Simulation summary

formula, method, remark, "ΔEf (vs. CH4(g), SiH4(g), H2(g)) [eV]"
SiC* on Mo(321), r²SCAN+rVV10//rev-vdW-DF2, the same calculation in rev-vdW-DF2 missed its lab check, -0.84